First-principles data

Within r2SCAN+rVV10, LiSn2S4 (Fd-3m) is found to have a density of 4.07 g cm⁻³, an energy above the convex hull of competing phases of 41 meV/atom, a cohesive energy of 3.69 eV atom⁻¹ and a Fermi-level density of states of 0.37 per eV per atom.

Within r2SCAN+rVV10, Na2Pb2Te3 (R-3m, rhombohedral) (remark: without LO-TO splitting) is found to have an ω_max(Γ) of 186 cm-1.

Within HSE06, CoScTe (F-43m, cubic) is found to have a calculated electronic band gap of 1.29 eV.

Ag2BaLa2Te5 (P2_1/c, monoclinic) (temperature: 300) was studied in Boltzmann equation in PET-MAD, on a structure that the potential relaxed and DFT didn't, where its mean LTC at 300 K (phonon Boltzmann equation, machine-learned force field) equals 0.68 W/(m K), its phonon thermal conductivity in the direction of highest conductivity at 300 K from Boltzmann transport calculations with an ML potential equals 0.85 W/(m K), its phonon thermal conductivity κ_ph in the direction where it is lowest, from the Boltzmann equation with an ML potential at 300 K equals 0.50 W/(m K), its κ_L anisotropy (max/min) at 300 K from the phonon BTE with an ML potential equals 1.71, its direction-averaged LTC in the isotopically pure limit at 300 K (MLP-based phonon BTE) equals 0.68 W/(m K) and its MLIP-BTE average phonon linewidth normalized by frequency at 300 K equals 3.02 %.